- NbRh6Ge6 (space group #191): RPBE mean density of states in a window of roughly ±0.4 eV centred on EF 0.470 states/eV per atom
- α-MoGe2, [100] axis strained uniaxially by +2.4%: DFT-PBE mean density of states in a window of roughly ±0.4 eV centred on EF 0.161 states/eV per atom